DFT results

Compound	Symmetry	Case	Functional	Remark	Result	experiment
1T-hafnium disulfide	-	two-dimensional (2D) nanosheet, 2-layer	DFT-PBEsol	-	CBM depth below vacuum 5.35 eV	-
hexagonal LiHg₃	#194	-	DFT-PBEsol	doubtful	near-Fermi-level density of states (DOS, window half-width ≈ 0.4 eV) 0.260 states/eV per atom	-
phosphorus	-	two-dimensional (2D) nanosheet, biaxially strained in-plane by +0.8%	DFT-HSE06	-	CBM depth below vacuum 3.78 eV	-
orthorhombic Ti₂CSi(010) surface	#26	14.1 Å slab	RPBE	-	near-Fermi-level density of states (DOS, window half-width ≈ 0.2 eV) 0.510 states/eV per atom	-
orthorhombic ordered Sn₀.₅Si₀.₃₇₅Ge₀.₁₂₅O₂	#44	Va_{O}× defect (site 5 of 8), 24-atom supercell, referenced to the pure elements	DFT-r2SCAN	doubtful: it includes the strain energy of another functional's geometry	energy of formation 4.19 eV	-
rhombohedral Si₃C₂	#166	Va_{C}× defect (site 2 of 2), 40-atom host supercell, Si-rich regime	r2SCAN+rVV10	doubtful: it includes the strain energy of another functional's geometry	energy of formation 3.77 eV	-
monoclinic Ti₂CN(010) surface	#12	7.5 Å slab	DFT-r2SCAN	-	work function 3.51 eV	-
tetragonal BeZnSe₂(110) surface	#122	9.7 Å slab	SCAN	-	CBM depth below vacuum 3.26 eV	-
MnFe2Ni9	P-3m1	(0001) surface, 6.1 Å film	MACE-MPA-0 (machine-learned potential)	-	E_surf 2.38 J/m²	-
CuPt	P4/mmm	neutral Cu vacancy (next to 12 Cu), 24-atom cell, Pt-rich	PET-MAD-S 1.6 (machine-learned potential)	-	energy of formation 1.00 eV	-
monoclinic Mn₃FeCo₄P₄	#6	-	DFT-PBEsol	-	atomic volume 10.7 A^3/atom	-
monoclinic ordered PbS₀.₈Se₀.₂(100) surface	#12	18.5 Å slab	DFT (LDA)	-	CBM depth below vacuum 4.23 eV	-
cubic Si₄GeC₃	#215	Ga_{Si} defect, 25% Ga-doped	DFT-PBE	-	near-Fermi-level density of states (DOS, window half-width ≈ 0.4 eV) 0.237 states/eV per atom	-
monoclinic ordered In₀.₆Al₀.₄P₀.₂As₀.₈(010) surface	#8	4.2 Å slab	HSE03	-	CBM depth below vacuum 3.42 eV	-
cubic mercury telluride(110) surface	#216	9.2 Å slab	DFT-PBEsol	-	CBM depth below vacuum 4.28 eV	HgTe (F-43m): electron affinity 5.5 eV
SbSBr	Pnma	P substituting for S, 1 in 8	PBE+D3(BJ)	-	energy of substitution 2.02 eV	-